{"formula": "low-density a-InGaZnO4 (ρ = 4.75 g/cm³)", "case": "O atom (neighbours Zn at 1.91 Å (which has 4 O), In at 2.07 Å (4 O), In at 2.20 Å (5 O); 2.87 Å from the defect) at an O vacancy (charge 0; the missing O was bonded to 3 In; nearest metals In at 1.8 Å, In at 1.9 Å, In at 2.3 Å, Ga at 3.2 Å and Zn at 3.6 Å)", "xc": "LAK on r2SCAN geometries", "remark": "such values missed their lab check; a learned potential made the glass", "quadrupole coupling C_Q of ¹⁷O [MHz]": 4.29, "field-gradient asymmetry η": 0.69}
{"formula": "non-crystalline In-Ga oxide of metal composition In:Ga = 3:1", "case": "O atom (bonded to 3 In and 1 Ga; 2.88 Å from the defect) at an O vacancy (charge 0; the missing O was bonded to 1 In and 2 Ga; nearest metals Ga at 1.6 Å, Ga at 1.9 Å, In at 2.0 Å, Ga at 3.2 Å and In at 3.2 Å)", "xc": "LAK on r2SCAN geometries", "remark": "such values missed their lab check; a learned potential made the glass; the sign means little, as η is near 1", "quadrupole coupling C_Q of ¹⁷O [MHz]": 2.27}